Calculated properties

rev-vdW-DF2 predicts that a (110) slab of CuAl2 (copper dialuminide) (I4/mcm) (outer planes as cut: Al2/Al/Cu2/Al at depths of 0.0/1.4/2.1/2.9 Å, axes: 6.0 × 6.0 × 4.9 Å) (remark: not checked against measurements) has a workfunction of 4.47 eV.